We ran PBEsol on HSE06 geometries on a complex of a F interstitial defect and substitutional Zr on the Si site in α-quartz silica (charge 0, spin 1/2, about C1 symmetry, nucleus: Si with 4 O at 1.60 to 1.62 Å, 4.58 Å from the atom with the most spin) (remark: the isotropic part lacks core polarization) and found that its A_iso(²⁹Si) is 1.40 MHz and its silicon-29 dipolar hyperfine coupling constant (A∥ − A_iso)/2 is -0.28 MHz. When a Zn atom (with a share of the trapped electrons; neighbours O at 1.98, 2.00 and 2.12 Å; nearest metal Ga at 2.47 Å; 1.71 Å from the defect) at an O vacancy (charge 0; the missing O was bonded to 1 In, 2 Ga and 1 Zn; nearest metals Ga at 1.5 Å, Zn at 1.7 Å, Ga at 2.3 Å, In at 2.3 Å and Ga at 3.5 Å) in In-Ga-Zn oxide (amorphous, 1:4:1 metal atomic ratio) is calculated with r2SCAN meta-GGA (remark: not checked against measurements; a learned potential made the glass; with the core hole its sign may differ), the initial-state Zn 1s core-level binding energy shift relative to the Zn average in the defect-free film is 0.27 eV and the Zn 1s binding energy shift without final-state effects, relative to the same atom in the absence of the defect is 0.60 eV. We ran ωB97X-D3(BJ) on gaseous AsMe2(OiPr)⁻ (doublet, anion of: isopropoxydimethylarsine) (remark: the ion is at best metastable) and found that its As(center)–C(ligand) distance is 1.966 Å, its As–O distance is 2.399 Å, its carbon–arsenic–carbon angle is 96 deg, its smallest C–As–O bond angle is 81 deg and its largest angle subtended at As by C and O is 87 deg. When a Ga atom (bonded to 6 O at 1.84 to 2.18 Å) in non-crystalline Ga₂O₃ (sample 7, generated by quenching, no defect introduced) is calculated with r2SCAN meta-GGA (remark: such values missed their lab check; a learned potential made the glass), the ⁷¹Ga quadrupolar coupling constant C_Q is -22.6 MHz and the electric-field-gradient (EFG) asymmetry η is 0.51. When the cleavage of the Si-H bond in SiH₂(OH)-H by aqueous F⁻ (with 3 extra explicit water molecules and 1 M etchant, via an associative route) is calculated with LC-ωPBE-D3(BJ)/SMD//B3LYP-D4 (remark: this method missed its lab check; no saddle was found, so a constrained structure stands in for it; in ωB97M-V/SMD it lies below a neighboring minimum, so is no barrier from that side), the free energy of the second transition state (Si–H bond breaking) relative to the isolated reactants at 25 °C is 90.3 kJ/mol. We ran r2SCAN-D4//ωB97X-D3(BJ) on an intermediate of the gas-phase protolysis Ti(CH3)2Cp2 + HI → Ti(CH3)Cp2I + CH4 (singlet PES, new H–C bond alongside the initial Ti–C bond, without any other reacting bonds) (remark: not checked against measurements) and found that its relative enthalpy at 298 K (vs. separated reactants) is -46.6 kJ/mol. When a complex of substitutional N on the O site and substitutional Ga on the Mg site in rock-salt magnesium oxide (charge -1, spin 1/2, about C4v symmetry, nucleus: N with 1 Ga at 1.90 Å and 5 Mg at 2.08 to 2.10 Å, part of the defect, 1.9 Å from the atom with the most spin) is calculated with DD-PBE0 on HSE06 geometries (remark: this charge is never the stable one), the isotropic hyperfine parameter A_iso of ¹⁴N is 27.1 MHz, the dipolar hyperfine coupling T of ¹⁴N (A∥ = A_iso + 2T) is 3.58 MHz, the quadrupolar coupling constant C_Q for nitrogen-14 is 1.43 MHz and the Voronoi atomic spin population ρ is 0.066 electrons. When the gas-phase metathesis of Nb(CH₃)₃Cl₂ with SiH₃N(CH₃)₂ to form Nb(N(CH₃)₂)(CH₃)₂Cl₂ and SiH₃CH₃ is calculated with transition-state theory with Eckart tunneling on r2SCAN-D4//ωB97X-D3(BJ) (remark: not checked against measurements), the log10 rate constant (cm3 molecule-1 s-1, 100 °C, high-P limit) is -30.4, the log10 rate constant (cm3 molecule-1 s-1, 200 °C, high-P limit) is -27.6, the log10 rate constant (cm3 molecule-1 s-1, 300 °C, high-P limit) is -25.8 and the log10 rate constant (cm3 molecule-1 s-1, 400 °C, high-P limit) is -24.5. We ran r2SCAN on HSE06 geometries on substitutional Ru on the Al site in corundum (alumina) (charge +1, spin 1, about C1 symmetry, nucleus: O with 3 Al at 1.87 to 2.01 Å and 1 Ru at 1.93 Å, 1.93 Å from the atom with the most spin) and found that its quadrupolar coupling constant χ of oxygen-17 is -3.30 MHz and its Voronoi atomic spin population ρ is 0.109 electrons. When Cl transfer to the surface (SiHCl₃* → SiHCl₂* + Cl*) on the Si-terminated (112) slab of tetragonal WSi₂ with a preadsorbed Br layer of 6.4 atoms nm⁻² (simulation cell of 1.24 nm² in the surface plane) is calculated with rev-vdW-DF2 (remark: this method missed its lab check on clean surfaces' barriers; the layer has a lower arrangement that the search missed; the barrier may be too high, as the path starts above the reactants' lowest state; the surface itself rearranges; the layer rearranges into a higher form than its reference, and a lower one may exist), the transition-state energy referenced to the vapour-phase reactant is 1.67 eV and the change in apparent activation energy relative to the clean surface, both measured from the gas phase is 1.54 eV. When interstitial Li in amorphous Cu₅₀Zr₅₀ (initially placed in the largest voids and relaxed, averaged over sites) is calculated with RPBE on r2SCAN geometries (remark: not checked against measurements; a learned potential made the glass), the E_sol vs. bulk Li is 0.69 eV and the E_sol at the saddle point of the easiest hop, referenced to bulk Li is 1.26 eV. When an In atom (bonded to 6 O; 3.66 Å from the defect) at interstitial H (charge +1; as a hydroxyl; nearest metals Ga at 2.3 Å, In at 2.6 Å, Ga at 2.8 Å, Ga at 2.8 Å and Ga at 2.9 Å) in amorphous In-Ga-Zn oxide (In:Ga:Zn = 1:2:1) is calculated with LAK on r2SCAN geometries (remark: such values missed their lab check, which had only other elements; a learned potential made the glass), the quadrupole coupling constant C_Q of ¹¹⁵In is 124 MHz. When the ligand transfer F* + Ga(CH3)3 → CH3* + GaF(CH3)2, which hands CH3 to a top Al atom (originally bonded to 4 F and 2 O) on AlOF in the amorphous phase (lateral cell area of 1.39 nm²) is calculated with rev-vdW-DF2//r2SCAN+rVV10 (remark: not checked against measurements; one site of one small amorphous model; the ligand ends on another atom; the starting site has a lower form), the reaction energy ΔE = E(separated products) − E(separated reactants) is 0.83 eV and the desorption energy of the gaseous reaction product is 0.88 eV. When SiCl₂N(CH₃)₂ adsorbed on the (110) facet of Mo₅Si₃ with Si as the terminating layer is calculated with r2SCAN+rVV10//rev-vdW-DF2 (remark: the same calculation in rev-vdW-DF2 missed its lab check), the formation energy relative to CH₄(g), NH₃(g), SiH₄(g), HCl(g) and H₂(g) is -1.55 eV. When yttrium and chlorine co-doped monoclinic ZrO₂ (P21/c) with cation-site and anion-site dopant fractions of 6.25% and 3.12% respectively (zero external stress, random alloy modelled by one Zr₃₀Y₂O₆₂Cl₂ SQS) is calculated with DFT-LDA (remark: not checked against measurements), the shortest lattice parameter of the pseudocubic cell is 5.108 Å, the second-longest pseudocubic lattice parameter is 5.219 Å and the longest pseudocubic lattice constant is 5.248 Å. When the reaction PH3(g) → PH2* + H* (dissociative adsorption; PH2 goes to the In atom and H to the As atom) at two bonded surface atoms (bare In and bare As) on bare GaAs(110) surface (1.35 nm² slab cell) is calculated with RPBE//r2SCAN+rVV10 (remark: r2SCAN+rVV10 missed its lab check on barriers), the transition-state energy relative to the separated reactants is 1.27 eV and the reverse activation barrier E_a(rev) is 1.21 eV. We ran HSE06 hybrid DFT on O vacancy in the vicinity of the a-SiO₂/a-Y₂O₃ interface (site in the amorphous Y₂O₃ film, 3.7 Å off interface 1, CN = 3 (Y)) (remark: one site in one model; this method missed its lab check) and found that its A_iso(89Y) of the atom with the highest spin population, q = +1 is -70.5 MHz. When C out-diffusion at the ferromagnetic Co(0001) surface (from the preferred subsurface site in the top 2.15 Å to the preferred adsorption site, at 2.1 C atoms per nm²) is calculated with r2SCAN+rVV10 + harmonic transition-state theory on rescaled rev-vdW-DF2 geometries and vibrations (remark: the same calculation in rev-vdW-DF2 missed its lab check), the log₁₀[k(200 °C)/s⁻¹] is -0.3, the log₁₀[k(300 °C)/s⁻¹] is 2.1 and the log₁₀[k(400 °C)/s⁻¹] is 3.7. We ran HSE06 ΔSCF on r2SCAN geometries on a complex of an O vacancy and substitutional F on the O site in bixbyite scandium oxide (charge +1, atom: F with 4 Sc at 2.18 to 2.30 Å and 5 O at 2.69 to 2.75 Å, part of the defect) (remark: such values missed their lab check, which had only other elements) and found that its F 1s BE shift referenced to the fluorine-on-oxygen defect with charge +1 is -0.12 eV. We ran HSE06 ΔSCF on r2SCAN+rVV10 geometries on a surface Ge atom (bonded to 3 Ge, and to In of the adsorbate; 0.1 Å above the adsorbate-free surface's top heavy atom) beside the adsorbed product of the step Ge-H* + InMe3 → Ge-InMe2* + CH4 on Ge(100)-(2×1), with one H on each dimer atom (coverage 0.78 per nm²) (remark: its lab check passed, but had no case like this; a 3p hole stands in for the 3d one; the product may have lower forms) and found that its Ge 3d5/2 core-level binding energy (CLBE, from the surface's pre-adsorption vacuum level, aligned to one measured peak) is 33.51 eV and its Ge 3d5/2 binding energy shift relative to the substrate peak is -0.19 eV. We ran HSE06 hybrid DFT on substitutional Ti on the Zr site in monoclinic zirconia in P2₁/c, monoclinic (spin magnetic moments of 1 and 0 μB in charge states +1 and 0, respectively) (remark: the same atoms are lower as another defect; such values missed their lab check) and found that its effective phonon energy ħΩ in charge state +1, along the +1/0 configuration coordinate is 34 meV, its energy released on relaxing charge state 0 from the equilibrium geometry of charge state +1 to its own is 1.32 eV, its HR factor, q = 0, starting at the q = +1 geometry is 31, its effective phonon energy ħΩ in charge state 0, along the +1/0 configuration coordinate is 37 meV and its emission linewidth at 0 K for electron capture by the +1 charge state is 0.58 eV. When Be diffusion along the Σ11 [1-10] symmetric tilt boundary with a (113) boundary plane in fcc Rh is calculated with r2SCAN meta-GGA (remark: this method missed its lab check), the ΔE_sub of Be relative to the most stable Be state there is 0.04 eV, the substitutional beryllium–rhodium vacancy pair energy relative to the most stable beryllium state there is 1.56 eV and the energy of the Be interstitial/interstitialcy relative to the lowest-energy Be configuration there is 0.00 eV. We ran DD-PBE0 on HSE06 geometries on a complex of substitutional W on the Hf site and substitutional Ba on the Hf site in monoclinic hafnium oxide in P2₁/c, monoclinic (charge -1, spin 1/2, about C1 symmetry, nucleus: Hf with 7 O at 2.06 to 2.23 Å, 3.85 Å from the atom with the most spin) (remark: hardly checked against measurements for such a metal; the isotropic part lacks core polarization) and found that its ¹⁷⁷Hf Fermi contact hyperfine interaction is 17.8 MHz and its dipolar ¹⁷⁷Hf hyperfine coupling constant T (A∥ = a_iso + 2T) is 1.09 MHz. When a MgBr₂ layer stacked antiparallel on HfSe₂ in the AbC CbA configuration (stacking sequence read from the bottom up, capital letters denote anions, lattice-matched by strain) is calculated with HSE06-D3(BJ) on r2SCAN+rVV10 geometries (remark: not checked against measurements), the Δφ (electrostatic potential in vacuum, above minus below) is 67.3 mV.